Simulation summary

* PdNi<sub>7</sub>GeSi<sub>7</sub> (Pm), neutral silicon vacancy defect (site 4 of 7), 32-atom cell: PBEsol density of states within about 0.4 eV of the Fermi level 0.308 states/eV per atom
* Pd<sub>3</sub>In<sub>2</sub>S<sub>2</sub> (R-3m): MS-B86bl density of states within about 0.4 eV of the Fermi level 0.413 states/eV per atom
* Au2Cu4MgZn (C222): PBEsol density of states within about 0.4 eV of the Fermi level 0.293 states/eV per atom, shear modulus (Hill average) 38.57 GPa, Young's modulus (Hill average) 105.9 GPa, highest zone-centre vibration of the computed cell 302.7 cm⁻¹, energy of mixing from AuCu2Zn and AuCu2Mg in the I-4m2 structure 5.239 meV/atom, Poisson's ratio (Hill average) 0.373
* TaCuZn<sub>2</sub> (P4mm): r2SCAN-L density of states within about 0.4 eV of the Fermi level 0.407 states/eV per atom
* Si<sub>6</sub>GeSn<sub>5</sub> (Cm), neutral germanium antisite on the tin site (site 3 of 5), 36-atom cell: PBEsol density of states within about 0.4 eV of the Fermi level 0.123 states/eV per atom
* In<sub>7</sub>Al (Fm-3m), substitutional cadmium on the indium site (next to 12 In), 1 in 28: r2SCAN (remark: doubtful) density of states within about 0.4 eV of the Fermi level 0.534 states/eV per atom
* BaPd<sub>4</sub>BiP<sub>2</sub> (P4/mmm), neutral palladium vacancy defect, 32-atom cell: HISS density of states within about 0.4 eV of the Fermi level 0.396 states/eV per atom
* TaWMo<sub>3</sub> (I4mm), substitutional vanadium on the tantalum site, 20% V: r2SCAN density of states within about 0.4 eV of the Fermi level 0.421 states/eV per atom
* IrRhGe<sub>4</sub> (I4<sub>1</sub>/amd): r2SCAN+SOC density of states within about 0.4 eV of the Fermi level 0.394 states/eV per atom
* Rh<sub>2</sub>PdAl<sub>3</sub> (P4/mmm): LAK density of states within about 0.4 eV of the Fermi level 0.312 states/eV per atom
* Hf<sub>6</sub>NS (P-31c): HSE06 density of states within about 0.4 eV of the Fermi level 0.370 states/eV per atom
* SrAu2ZnGa (I-4m2), In substituting for Ga, 1 in 5: OFR2 density of states within about 0.4 eV of the Fermi level 0.459 states/eV per atom
* SrMg<sub>2</sub>Rh<sub>2</sub> (P4/mbm): LDA density of states within about 0.4 eV of the Fermi level 0.529 states/eV per atom
* Ti<sub>2</sub>PtNiCu<sub>2</sub>Al<sub>2</sub> (P-4m2), substitutional vanadium on the titanium site, 1 in 8: r2SCAN density of states within about 0.4 eV of the Fermi level 0.412 states/eV per atom
* Pd<sub>4</sub>Ag (R-3m), neutral silver vacancy defect, 35-atom cell: PBEsol density of states within about 0.4 eV of the Fermi level 1.468 states/eV per atom
* La<sub>2</sub>IrGe<sub>3</sub> (Fmmm), substitutional manganese on the iridium site, 1 in 4: HSE06 density of states within about 0.4 eV of the Fermi level 0.374 states/eV per atom, spin polarisation near the Fermi level -10.75 %, net spin moment of the cell 3.905 μB, largest spin moment on one atom 4.152 μB